DFT-PBEsol run on hexagonal Ag₂Ba₂CSe (space group P-6m2) finished: atomic volume = 24.4 A^3/atom
PET-MAD-S 1.6 (machine-learned potential) run on Ga2AlP2Sb (space group Imm2), on the lattice of Ga2AlAs2Sb (remark: without LO-TO splitting) finished: highest phonon wavenumber at q = 0 (without LO–TO splitting) = 368 cm⁻¹
DFT-PBEsol run on monoclinic Ge₂SiN₄ (space group Cc), sheared by +2.25% between the [010] and [001] axes finished: conduction-band effective mass = 0.30 m0
SevenNet-l3i5 (machine-learned potential) run on orthorhombic NiCo₄Mn₃ (space group Amm2) (remark: without LO-TO splitting) finished: highest phonon wavenumber at q = 0 (without LO–TO splitting) = 346 cm⁻¹
Tersoff (force field) run on 24R-SiC, -1.5% (0001) biaxial strain finished: strain energy per atom = 8.893 meV atom⁻¹, avg. in-plane stress (+ = tension) = -9.417 GPa
SevenNet-l3i5 (machine-learned potential) run on ZrWO4 (space group Pc) finished: polycrystalline shear modulus in the Voigt-Reuss-Hill approximation = 66.89 GPa, VRH-averaged elastic modulus E = 181.1 GPa, Poisson's ratio from the Hill-averaged bulk and shear moduli = 0.353, longitudinal wave velocity of the polycrystalline aggregate = 6.132 km/s, S-wave velocity of the polycrystalline material = 2.919 km/s, elastic Debye temperature θD = 427.6 K
DFT-r2SCAN run on orthorhombic PtFe₆Mn (space group Cmmm), under 4.5 GPa finished: DOS near EF (about ±0.2 eV) = 0.543 states/eV per atom, spin polarisation near the Fermi level = -54.63 %, maximum local spin moment = 3.142 Bohr magnetons
PET-OMat-S (machine-learned potential) run on orthorhombic PtCo₅Fe₄ (space group Cmmm), uniaxial strain ε = -1% along [001] finished: atomic volume = 12.0 A^3/atom
PET-OMat-S (machine-learned potential) run on HgZnTe2 (space group P-4m2) finished: atomic volume = 33.1 A^3/atom
DFT-PBEsol run on Pt2Ni2GeSi3 (space group Pm), -2.4% biaxial strain in the (010) plane finished: DOS near EF (about ±0.2 eV) = 0.256 states/eV per atom, strain energy per atom = 10.99 meV atom⁻¹, avg. in-plane stress (+ = tension) = -5.400 GPa
DFT-PBEsol run on orthorhombic ordered Ge₀.₅Si₀.₅O₂ (space group Pmn2₁), sheared by +1.5% between the [001] and [100] axes finished: harmonic mean of the directional hole effective masses = 1.252 m0, strain energy per atom = 1.067 meV atom⁻¹, shear component of the stress tensor = 2.668 GPa
DFT-PBEsol run on monoclinic Ga₂In₄SbAs₅ (space group C2) finished: enthalpy of formation = -0.19 eV per atom
HSE06@PBE run on hexagonal WSeTe (space group P-6m2) finished: calculated VBM–CBM gap = 1.14 eV
PW91 run on tetragonal ordered Sc₀.₅In₀.₅N (space group P4/mmm) finished: wavenumber of the lowest-lying optical phonon at the Brillouin zone centre (negative if imaginary) = 146.0 cm⁻¹
PBE+D3(BJ) run on 1T-VTe2 (space group P-3m1) finished: ωp ∥ c = 1.962 eV, ρ0λ averaged over transport directions = 21.43 10⁻¹⁶ Ω m², in-plane ρ0 × λ (⊥ c) = 16.84 10⁻¹⁶ Ω m², c-axis resistivity–mean free path product = 47.22 10⁻¹⁶ Ω m²
SevenNet-0 (machine-learned potential) run on tetragonal Zn₃Sn₂As₂O₂ (space group I4/mmm) finished: atomic volume = 17.8 A^3/atom